formula & space group & functional & result \\
\hline
Y3FeAl3Si2 & P-62m & GGA-PBEsol & PBEsol orientation-averaged coefficient of linear thermal expansion α at 300 K in the full quasiharmonic approximation 10.4 ppm/K; fraction of the positive expansion contribution compensated by NTE modes (mode Grüneisen parameter γi < 0) at 300 K, calculated with PBEsol 0.00 % \\
Hf2MoSi2 & P4/mbm & derived from the RPA on the volume (on r2SCAN's orbitals) & ρ_RPA 10.22 g/cc \\
silicon monoselenide & Cmc21 & r2SCAN+rVV10, harmonic & lowest Γ-point optical phonon frequency (r2SCAN, negative if imaginary) 62 cm^-1; r2SCAN frequency of the highest-lying Γ phonon before the LO-TO correction 528 cm^-1; min. cell-doubling phonon freq. (r2SCAN, imaginary as negative) 19 cm^-1; frequency of the most unstable phonon mode from r2SCAN (negative, or 0 if all modes are stable) 0 cm^-1; r²SCAN maximum phonon frequency ω_max 528 cm^-1; avg. phonon freq. (DFT, r2SCAN) 245 cm^-1 \\
ScSBr & Pmmn & HSE & calculated smallest valence-to-conduction band separation at the same k-point 3.19 eV \\